Si0.5Ge0.5(100), with OH on each dimer's Si and H on its Ge, on alternate sides of the row, etch step (*Ge)(*GeH)(*Si)Si(OH) + HF(g) + HF(g) → (*Ge)(*GeH)SiF(OH) + *SiH + HF(g) (HF breaking the Si-Si back bond, with a second HF as the proton's relay), at the Si that starts bonded to O at 1.66, Si at 2.36, Ge at 2.40 and Ge at 2.47 Å, whose 2.36 Å bond breaks, 1.22 nm² cell / transition-state theory on r2SCAN+rVV10 (remark: this method missed its lab check on barriers; one random arrangement of the alloy) / log10 of the rate constant in s⁻¹ for reaction from the adsorbed state at 25 °C -9.7 / log10 of the rate constant in s⁻¹ for reaction from the adsorbed state at 250 °C -0.1 / log10 of the rate constant in s⁻¹ for reaction from the adsorbed state at 600 °C 5.1